Calculated properties

Compound; Case; Functional; Remark; Nb 3d5/2 core-level binding energy (CLBE, Fermi-level reference, aligned to one measured peak) [eV]
Ir(111), with a quarter layer of O in fcc hollows (2×2); "Nb atom (in Cl4Nb; bonded to 4 Cl, and to O and 2 Ir of the surface) of reacted NbCl5 (split into Cl4Nb (on Ir and O) and Cl (on Ir)), coverage 0.98 per nm²"; RPBE ΔSCF on r²SCAN+rVV10 geometries; "its lab check passed, but had no case like this; its calibration, in a metal, may not carry over; other products may be lower; less sure for a transition metal in a compound"; 204.73